| compound | case | method | average distance from each atom to its closest neighbor [Å] | vertical distance between the top and bottom atoms [Å] | substituent–host nearest-neighbor distance in the film [Å] |
|---|---|---|---|---|---|
| Al$_3$Ti$_4$ | (0001) thin film, about 11 Å thick, with In for the outermost Al | PBEsol | 2.721 | 9.667 | 2.835 |